crystal  symmetry  system  functional  remark  result
ZrPtGa  No. 190  at the r2SCAN equilibrium geometry  LAK + Boltzmann transport with a constant mean free path  not checked against measurements  transverse orbital magnetoresistance Δρ/ρ at Bλ = 100 T nm (averaged over three axes) 1.7 %; transverse orbital magnetoresistance Δρ/ρ at Bλ = 1000 T nm (averaged over three axes) 60 %; longitudinal orbital MR (three-axis average, field × mean free path = 100 T nm) 0.71 %; longitudinal orbital MR (three-axis average, field × mean free path = 1000 T nm) 19 %
ZnO (zinc oxide)  No. 186  intrinsic I2 fault on the (0001) plane, normal strain of +3% across the plane (positive = tensile), σ⊥ held at the resulting value and its work included, one per 48 Å in a periodic cell  r2SCAN meta-GGA  not checked against measurements  calculated bandgap narrowing 0.034 eV; VBM shift relative to the perfect crystal 0.018 eV; conduction band minimum relative to that of the pristine bulk -0.016 eV
bare Mo(110)  -  reaction BuSH → C4H9S* + H* (by C-H scission; BuSH = butanethiol), 1.12 nm² cell  r2SCAN+rVV10  not checked against measurements  reaction energy before product desorption, relative to the separated reactants -2.39 eV
the transition state in the aqueous oxidation of the Si-Ge bond of SiH(GeH3)(SiH3)-GeH3 (a cluster model of SiGe) by peracetic acid  -  3 further explicit waters, etchant at 1 mol/L, one-step oxidation; at this point: Si-O forms, Ge-O forms, Si-Ge breaks, O-O breaks and H transfer  ωB97M-V/SMD//B3LYP-D4  -  Wiberg bond index (WBI) for the Si-Ge bond to the departing group 0.76; q_IAO(central Si) 0.45 e; q_IAO(leaving Ge) 0.20 e; forming-bond Si–O Wiberg index 0.43
low-density a-InGaZnO₄ (ρ = 5.53 g/cm³)  -  O atom (bonded to 1 In and 2 Ga; 3.61 Å from the defect) at interstitial H (charge -1; as a hydroxyl; nearest metals Ga at 2.4 Å, In at 2.8 Å, In at 2.8 Å, Ga at 2.9 Å and Zn at 2.9 Å)  r2SCAN meta-GGA  such values missed their lab check; a learned potential made the glass; it may ionize in a larger cell; metals trap two of the electrons, and in HSE06 such forms are almost never as stable as charge +1; includes a lasting rearrangement of the glass; the sign means little, as η is near 1  oxygen-17 quadrupolar coupling C_Q -4.99 MHz; EFG asymmetry parameter η 0.97
stepped Si(001)-(2×1) with nonrebonded SB steps, H-terminated except at the reaction site  -  reaction Si2H6(g) → Si2H5* + H* (dissociative adsorption) at two neighbouring atoms of a step's edge (bare Si and bare Si), surface supercell of 4.73 nm²  HSE06-D3(BJ)//r2SCAN+rVV10  not checked against measurements  energy of adsorption before reaction, with negative values for bound states -0.61 eV; reaction energy from separated reactants to product -2.70 eV
a-In–Ga–Zn–O with cation ratio In:Ga:Zn = 1:1:4  -  Zn atom (bonded to 4 O; 3.90 Å from the defect) at an O vacancy (charge 0; the missing O was bonded to 2 In and 2 Zn; nearest metals In at 1.8 Å, In at 2.2 Å, Zn at 2.4 Å, Zn at 3.0 Å and Zn at 3.4 Å)  LAK on r2SCAN geometries  such values missed their lab check; a learned potential made the glass; it may ionize in a larger cell  ⁶⁷Zn NMR quadrupolar coupling parameter C_Q 19.6 MHz
gaseous RuCl⁺  -  cation of: ruthenium monochloride  ωB97M-V//ωB97X-D3(BJ)  -  spin multiplicity of the ground state 5
NH₂/NH-terminated amorphous Si₃N₄ (4.3 NH₂/nm², 4.3 NH/nm²)  -  reaction N-H* + Hf(NMe2)4 → N-Hf(NMe2)3* + HNMe2 (Hf(NMe2)4 = tetrakis(dimethylamido)hafnium) at a full inhibitor layer of pivalic acid (bound by tBuCOOH + NH2* → C5H9O2* + NH3; 3.4 per nm²), less one molecule per cell,, supercell area of 1.16 nm²  r2SCAN+rVV10  one patch of a glass that a learned potential made; the slab has a lower form  QTAIM charge of the reacting H atom at the transition state 0.47 e; QTAIM charge of the reacting Hf atom at the transition state 2.42 e
Si dangling bond back-bonded to three Si atoms near the HfSiO₄/Si(001) interface  -  0.5 Å into the Si from interface 2, the lower (001) face of Si against HfSiO4, total charge 0, reaction: Si• + H2 → Si-H + H  HSE06 + transition-state theory with a kT/h prefactor  one path at one site in one model; the released atom ends up bonded, not free; an end point may not be fully relaxed; more than one step, with one saddle converged; this method missed its lab check  log₁₀ of the forward reaction rate (s⁻¹) including zero-point energy at 125 °C 1.5; log₁₀ of the forward reaction rate (s⁻¹) including zero-point energy at 400 °C 6.4
an isolated pair of neutral Kr and Nb atoms  -  lowest electronic state found, spin-unrestricted  scalar-relativistic r2SCAN  -  2M_S at R = 2.2 Å 5; 2M_S at R = 2.4 Å 5; 2M_S at R = 2.6 Å 5; 2M_S at R = 2.8 Å 5
interstitial oxygen just below the Al/Ir-terminated (110) surface of IrAl  -  weakest-bound O at 5.9 atoms/nm² (3/cell), most stable subsurface site at depth ≤ 2.15 Å, others still adsorbed  rev-vdW-DF2  metastable, as a structure with another adatom moved lies lower  maximum host-atom displacement induced by all O atoms in the cell 0.58 angstrom; substrate deformation energy per supercell caused by all its O atoms 2.37 eV